Calculated properties

The (100) surface of TiIrAu (C2/m) (13.1 Å film) was studied in GAM (remark: doubtful: it includes the strain energy of another functional's geometry), where its surface energy equals 1.66 J/m2.

Within SCAN+rVV10, a neutral vacant gallium site in AlGaCu2O4 (Pmma) (32-atom cell) is found to have a net spin moment of the cell of 3 μB and a largest spin moment on one atom of 0.256 μB.

A neutral vacant platinum site (6-fold site) in BiPt2Se3 (R-3m) (48-atom cell) was studied in HSE06+D3(BJ), where its density of states within about 0.4 eV of the Fermi level equals 0.291 states/eV per atom.

Within MS-PBEl, Mo6W3V2Nb(010) (Cmmm) (9.4 Å film) is found to have a density of states within about 0.2 eV of the Fermi level of 0.908 states/eV per atom.

Within rev-vdW-DF2, Pt2Ti2Se3STe4 (P1) (remark: doubtful: it relaxed to a cell whose proportions differ from the given one's by over 8%) is found to have a density of states within about 0.4 eV of the Fermi level of 0.302 states/eV per atom and an energy of mixing from TiPtSe2Te2 and TiPtS2Te2 in the Cm structure of -4.888 meV/atom.

Within hybrid DFT (HSE06), BiLi9Sb2(001) (Immm) (20.8 Å film) is found to have a surface energy of 0.57 J/m2.

Within DFT (r2SCAN), Bi2La3Se(10-10) (P-3m1) (11.7 Å film) is found to have a work function of 3.09 eV.

Yttrium-site lanthanum (5-fold site) in Co2Y5Si (Fmmm) (1 in 20) was studied in optB88-vdW, where its density of states within about 0.4 eV of the Fermi level equals 0.981 states/eV per atom.

Within DFT (r2SCAN), η-Mn3N2 (I4/mmm) (remark: not the ground state) is found to have a lattice constant a of 2.930 Å and a lattice constant c of 12.06 Å. Experiment gives it a = 2.977, c = 12.265 Å (powder, XRD Rietveld refinement).

The (11-20) surface of NaGdSe2 (R-3m) (4.1 Å film) was studied in DFT (PBEsol), where its ionization energy equals 5.37 eV.

Silicon-site gallium in trivanadium silicide (V3Si) (C2) (1 in 8) was studied in MACE-MPA-0 (machine-learned potential), where its substitution energy equals 1.30 eV.

Zirconium-site titanium in ZrCaP2 (R-3m) (1 in 7) was studied in HSE12s, where its density of states within about 0.4 eV of the Fermi level equals 0.098 states/eV per atom.